DFT (LDA) predicts that the (110) surface plane of orthorhombic ordered Ge0.5Si0.5O2 (C222_1) (thickness t = 5.1 Å) has an ionization energy of 8.78 eV. SevenNet-l3i5 (machine-learned potential) predicts that an antimony substitutional on selenium (next to 3 Mo) in trigonal VMoS2Se2 (P3m1) (substituted fraction x = 1/8) (remark: doubtful: it includes the strain energy of another functional's geometry) has a substitutional energy of 1.21 eV.